Calculated properties

According to r2SCAN, PdAuZn6 (P4/mmm) has an average Bader volume of Pd of 17.7 Å^3, an average Bader volume of Au of 20.6 Å^3 and an average Bader volume of Zn of 12.7 Å^3.

At the HSE06 level, NaUCl6 (C2/m, no. 12) shows a theoretical E_g^dir of 3.69 eV.